{"formula": "CH₃NH₂ adsorbed on the Co(0001) surface", "xc": "rev-vdW-DF2", "shortest bond from adsorbate N to surface Co [Å]": 2.09, "C-H bond length within the adsorbate [Å]": 1.10, "C-N bond length within the adsorbate [Å]": 1.48, "N-H bond length within the adsorbate [Å]": 1.03}